{"formula": "tin antimonide (SnSb)", "sg": "P4/mmm", "xc": "DFT (PBEsol)", "electronic density of states near the Fermi level (within about 0.2 eV) [states/eV per atom]": 0.558}
{"formula": "TiNbCN", "sg": "R3m", "xc": "revTPSS", "electronic density of states near the Fermi level (within about 0.2 eV) [states/eV per atom]": 0.331, "Fermi-surface average of vF [10⁵ m/s]": 6.514}
{"formula": "C49 hafnium disilicide", "xc": "optB88-vdW", "electronic density of states near the Fermi level (within about 0.2 eV) [states/eV per atom]": 0.222}
{"formula": "cadmium phosphide (Cd3P2)", "sg": "Pn-3m", "xc": "r2SCAN meta-GGA", "electronic density of states near the Fermi level (within about 0.2 eV) [states/eV per atom]": 0.070}